First-principles data

| crystal | case | theory | remark | result |
|---|---|---|---|---|
| clean Ta(110) single-crystal surface | ordered monolayer of the thiol C18H38S (R-SH → RS* + ½ H2, R = octadecyl) | optB88-vdW on rev-vdW-DF2 geometries | not checked against measurements; a small difference, which magnifies errors | differential reaction energy per molecule from 3.72 to 4.35 molecules/nm² (negative = favorable) -4.2 eV; differential reaction energy per molecule from 4.35 to 5.21 molecules/nm² (negative = favorable) -4.0 eV |
| clean rutile TiO$_{2}$(110) slab | ordered monolayer of the sulfonic acid C18H38O3S (R-SO3H → RSO3* + H*, R = octadecyl, H* on a surface anion) | optB88-vdW on rev-vdW-DF2 geometries | not checked against measurements; sensitive to the slab's thickness; a small difference, which magnifies errors; at one density or more, not every molecule is bonded to the surface; at one density or more, protons moved, so the layer isn't quite the equation's product | differential reaction energy per molecule from 3.49 to 5.23 molecules/nm² (negative = favorable) -3.1 eV |
| adsorbate-free NiAl(110) | ordered monolayer of the thiol C12H23F3S (R-SH → RS* + ½ H2, R = 12,12,12-trifluorododecyl) | r2SCAN+rVV10 on rev-vdW-DF2 geometries | not checked against measurements; a small difference, which magnifies errors | differential reaction energy per molecule from 2.89 to 3.46 molecules/nm² (negative = favorable) -1.9 eV; differential reaction energy per molecule from 3.46 to 4.33 molecules/nm² (negative = favorable) -2.1 eV |
| bare CoSi2(111), ending in a Si-Co-Si trilayer | ordered monolayer of the carboxylic acid C9H18O2 (R-COOH → RCOO* + ½ H2, R = octyl) | optB88-vdW on rev-vdW-DF2 geometries | not checked against measurements; a small difference, which magnifies errors | differential reaction energy per molecule from 3.28 to 4.10 molecules/nm² (negative = favorable) -3.2 eV |